Simulation summary

r2SCAN+rVV10 run on Sr-doped polar orthorhombic HfO2 (Pca2₁) with Sr on 3.12% of cation sites and charge-compensating vacancies on 1.56% of O sites, ε_xx = ε_yy = -1% referred to the polar phase's (001) plane, this phase's own lowest-energy orientation, one SQS realization, Hf31SrO63 finished: average QTAIM atomic charge of Sr = 1.58 e, average QTAIM atomic charge of Hf = 2.72 e, average QTAIM atomic charge of O = -1.36 e
HSE run on interstitial O in amorphous In-Ga oxide (In:Ga = 3:1), at a site where it rests at charge 0 as a peroxide ion, with O bonded to Ga at 1.95 Å, In at 2.22 Å, and O bonded to Ga at 1.93 Å, In at 2.33 Å (remark: a learned potential made the glass; not checked against measurements, and a related check on crystals missed; one site in one model) finished: (0/2−) level relative to the valence band maximum = 1.80 eV
RPBE on r2SCAN+rVV10 geometries run on single Zn atom on S-deficient freestanding monolayer 1H-MoS2, one S atom removed from the top surface (remark: not checked against measurements; assumes that the spin changes freely) finished: top-to-bottom penetration barrier (E_b) from the as-landed adsorbed state = 4.92 eV, through-sheet diffusion barrier from below, starting at the landing site = 4.77 eV
harmonic transition-state theory on RPBE//rev-vdW-DF2 run on splitting of adsorbed cyclo[CH(SiH)CHCHCHCH] into adsorbed Cp and adsorbed SiH on the Si-terminated (111) facet of CoSi2 (remark: the barrier may be too low, as DFT didn't follow the whole path) finished: 200 °C forward rate constant, log10(k/s⁻¹) = -0.7, 300 °C forward rate constant, log10(k/s⁻¹) = 1.4, 400 °C forward rate constant, log10(k/s⁻¹) = 3.0, common logarithm of the rate constant of the back reaction in s⁻¹ per site, at 300 °C and unit coverages = 2.6
ωB97M-V//ωB97X-D3(BJ) run on gas-phase dissociation AlH2(NEtMe2)⁻ → AlH(NEtMe2)⁻ (as loosely held pieces) + H (remark: not checked against measurements) finished: fragmentation energy at 0 K = 3.20 eV
HSE06 on r2SCAN geometries run on amorphous Ga2O3, O atom (bonded to 3 Ga; 3.95 Å from the defect) at interstitial H (charge -1; as a hydroxyl; nearest metals Ga at 2.4 Å, Ga at 2.7 Å, Ga at 3.6 Å, Ga at 3.7 Å and Ga at 3.7 Å) (remark: such values missed their lab check; a learned potential made the glass; metals trap two of the electrons, and in HSE06 such forms are almost never as stable as charge +1) finished: ¹⁷O NMR quadrupolar coupling parameter C_Q = 6.11 MHz
HSE06 on r2SCAN geometries run on amorphous In-Ga-Zn oxide (In:Ga:Zn = 1:3:2), O atom (bonded to 2 Ga and 1 Zn; 2.84 Å from the defect) at an O vacancy holding one H (charge +1; as H on metal; the missing O was bonded to 3 Ga; nearest metals Ga at 1.7 Å, Ga at 1.9 Å, Ga at 2.0 Å, Zn at 3.5 Å and Zn at 3.5 Å) (remark: such values missed their lab check; a learned potential made the glass) finished: ¹⁷O NMR quadrupolar coupling parameter C_Q = 5.52 MHz
optB88-vdW//r2SCAN+rVV10 run on amorphous Ta2O5 with 4.7 OH per nm², MoCl5 adsorbed on a full inhibitor layer of acetic acid (bound by AcOH + OH* → C2H3O2* + H2O; 3.9 per nm²), 1.27 nm² cell (remark: not checked against measurements; one patch of a glass that a learned potential made; the slab has a lower form) finished: non-dissociative adsorption energy (negative if bound) = -1.51 eV
LAK on r2SCAN geometries run on a-InGaZnO4 (low density, 4.75 g/cc), Ga atom (bonded to 4 O at 1.82 to 1.88 Å) (the highest in coupling of 3 such), defect-free, melt-quenched sample 2 (remark: such values missed their lab check; a learned potential made the glass) finished: ⁷¹Ga quadrupolar coupling constant C_Q = 13.3 MHz
ωB97M(2)//PBE0-D3(BJ) run on gas-phase reaction YPh3 → YPh2 + Ph (remark: not checked against measurements) finished: bond dissociation enthalpy (BDE) at 298 K = 335.9 kJ mol⁻¹
r²SCAN run on θ-tantalum mononitride (space group P-6m2), point defect H_N (remark: a doubtful electronic state; not checked against measurements) finished: V_rel = 1.4 Å^3, strain derivative of the formation energy under tensile biaxial strain in the (001) plane = -72 meV/%, minimum ∂E_form/∂ε over orientations, uniaxial tension along [100] with lateral relaxation = -63 meV/%, highest slope of formation energy vs. tensile strain among defect orientations, uniaxial stress along [100] = 48 meV/%
GGA-PBEsol run on the Ni-rich antiphase boundary on (1 1 1) with displacement vector 1/2[1 0 0] in fluorite NiSi2 (remark: not checked against measurements) finished: anti-phase boundary energy with μ_Si set to that of elemental silicon = 1.456 J/m2
rev-vdW-DF2 run on otherwise hydrogen-covered silicon (110) face, band of the rock of SiH3 bonded to Ge (4 modes per cell) at the reacting site after the step Si2H6(g) → SiH3* + SiH3* (at two bonded surface atoms (bare Ge and bare Ge)), cell area 1.3 nm² (remark: not checked against measurements; the product may have lower forms) finished: infrared band strength per cell for out-of-plane polarisation = 2.1 km/mol
transition-state theory on optB88-vdW//r2SCAN+rVV10 run on bare Co(0001) slab, reaction Ru(EtCp)2 → C14H17Ru* + H* (by C-H scission; Ru(EtCp)2 = bis(ethylcyclopentadienyl)ruthenium) at a full inhibitor layer of butanal (bound by butanal → C4H7O* + ½ H2; 6.1 per nm²), 10 Pa gas pressure, 1.47 nm² cell (remark: not checked against measurements; a structure isn't fully relaxed; from a constrained structure, not a true saddle; the inhibitors move aside, over an unknown barrier; with estimated vibrations) finished: Arrhenius activation energy for reaction from the adsorbed state (250 °C) = 4.16 eV, log10[k(250 °C)/s⁻¹] for the adsorbed precursor state reacting = -27.0, log10 of the reactive uptake coefficient at 250 °C = -39.8
harmonic transition-state theory on rev-vdW-DF2 run on SiClF3_ads → SiClF2_ads + F_ads on silicon-terminated tetragonal WSi2(112) (remark: this method missed its lab check on barriers) finished: 200 °C forward rate constant, log10(k/s⁻¹) = 4.1, 300 °C forward rate constant, log10(k/s⁻¹) = 5.4, 400 °C forward rate constant, log10(k/s⁻¹) = 6.4, common logarithm of the rate constant of the back reaction in s⁻¹ per site, at 300 °C and unit coverages = -3.9, common logarithm of the reaction probability per molecule striking the surface from the gas at 300 °C = -8.1
ωB97M-V//r2SCAN+rVV10 run on hydroxylated m-ZrO2(-111) with 4.5 × 10¹⁴ bridging OH/cm², reaction O-H* + Ru(tmm)(CO)3 → O-Ru(CO)3(tmm·H)* (Ru(tmm)(CO)3 = tricarbonyl(trimethylenemethane)ruthenium) at a full inhibitor layer of 3-hexyne (bound by hexyne + H* → C6H11*; 3.0 per nm²), 1.33 nm² supercell (remark: not checked against measurements) finished: ΔE, separated reactants → adsorbed products = 2.47 eV
PBE0-D3(BJ) run on gas-phase reaction MoHCl3(NCMe)2 → MoCl2(NCMe)2 + HCl, NCMe: acetonitrile (remark: not checked against measurements) finished: reaction enthalpy ΔH_r at T = 298 K = 84.1 kJ mol⁻¹, entropy of reaction at 298 K and 1 bar = 163 J/(mol K)
HISS run on oxygen interstitial (O_i) in a-In-Ga-Zn-O with In:Ga:Zn = 1:3:6, at a site where it rests at charge 0 as a peroxide ion, with O bonded to Ga at 1.92 Å, Zn at 2.02 Å, and O bonded to Zn at 2.05 Å, Zn at 2.06 Å, In at 2.65 Å, Fermi level at the conduction band minimum, against ½O2 (remark: a learned potential made the glass; not checked against measurements, and a related check on crystals missed; one site in one model) finished: E^f (q = 0) = 1.15 eV, E^f (q = -2) = -2.12 eV
HSE06 ΔSCF on r2SCAN+rVV10 geometries run on amorphous SiO2 after drying, with 1.4 free OH/nm² and exposed, strained Si centers, N atom (bonded to 2 C and Si, and to Si of the surface) of intact adsorbed SiH3(NiPr2), θ = 0.69 nm⁻² (remark: not checked against measurements; one small patch, and a learned potential made the glass; the surface is metastable, as it has a lower form; at best metastable, as a reacted form is lower) finished: ΔE_B(N 1s) relative to gaseous SiH3(NiPr2) (reference N bound to 2 C and Si) = 2.17 eV
r2SCAN+rVV10 run on Ru(0001)-(2×2)-O (0.25 ML, hcp sites) after adsorption of 15.9 Cl/nm², 1.01 nm² surface cell (remark: a rebuilt layer, which a real surface needn't reach; from a provisional projection) finished: mean Ru–Ru back-bond ICOHP before modification (intact bonds, lifted surface Ru bonded to 6 added Cl) = -1.40 eV, bond-averaged ICOHP of the back bonds to Ru left intact by the modification (modified surface, outwardly displaced surface Ru bound to 6 added Cl) = -0.92 eV
detailed balance with unit sticking on optB88-vdW//rev-vdW-DF2 run on HCHO adsorbed on the Al-terminated Al3Ta(110) surface (remark: the same calculation in rev-vdW-DF2 missed its lab check on binding energies) finished: log10 of the rate constant for desorption in s⁻¹ at 200 °C = 0.6, log10 of the rate constant for desorption in s⁻¹ at 300 °C = 3.5, log10 of the rate constant for desorption in s⁻¹ at 400 °C = 5.5
B2GP-PLYP-D3(BJ)//ωB97X-D3(BJ) run on gas-phase dissociation nBuNH2 → CH3CH2CH2CH2NH + H, parent molecule: butylamine (remark: not checked against measurements) finished: BDE at 0 K = 4.12 eV
ωB97M-V//ωB97X-D3(BJ) run on the gas-phase dissociation WF2Cl3⁺ → WF2Cl2 + Cl⁺ (remark: not checked against measurements) finished: fragmentation energy at 0 K = 7.45 eV
ωB97M-V/SMD//B3LYP-D4 run on the first intermediate in the aqueous cleavage of the Si-O bond of Si(OH)2-O in the ring Si(OH)2O(SiH2O) (a cluster model of strained SiO2) by H3PO4, 3 further explicit waters, etchant at 1 mol/L, associative path; at this point: adduct finished: Si(central)–O(leaving) Wiberg index = 0.51, IAO-derived charge of the silicon center = 1.87 e, IAO charge q(O) of the leaving atom = -1.08 e